DFT results

Calculations on HfWN in P3m1, No. 156 with DFT (PBEsol) yield a density of states within about 0.2 eV of the Fermi level of 0.297 states/eV per atom, a mean Fermi velocity of 6.468 10⁵ m/s, a shear modulus (Hill average) of 138.1 GPa, a Young's modulus (Hill average) of 352.4 GPa, an elastic constant C11 of 456.9 GPa and an elastic constant C12 of 122.2 GPa. With LDA (VWN), we obtain for CuIr in P-3m1 a density of states within about 0.2 eV of the Fermi level of 0.857 states/eV per atom and a mean Fermi velocity of 4.131 10⁵ m/s. Calculations on fluorite-type PtIn2 with DFT-LDA yield a density of states within about 0.2 eV of the Fermi level of 0.372 states/eV per atom and a mean Fermi velocity of 11.59 10⁵ m/s. With vdW-DF2, we obtain for Nb3Sb in Pm-3n, No. 223 (-2.4% strain applied along the [001] axis) (remark: doubtful) a density of states within about 0.2 eV of the Fermi level of 0.471 states/eV per atom.